Calculated properties

At the PBEsol level, neutral antisite Sn on the Fe sublattice in FeCoSn4 (space group I422, tetragonal) (24-atom cell, chemical potentials of the pure elements) shows a formation energy of 1.9 eV.